First-principles data

[PBEsol] tetragonal SnAu8 [I4/mmm]: formation energy = 0.0 eV/atom
[PBEsol] orthorhombic NiPtAl4 [Cmmm]: formation energy = -0.5 eV/atom
[PBEsol] BeZnS2 [P3m1]: formation energy = -0.9 eV/atom
[r2SCAN+D3(BJ)] tetragonal CdNaCsS2 [I-4m2]: formation energy = -1.2 eV/atom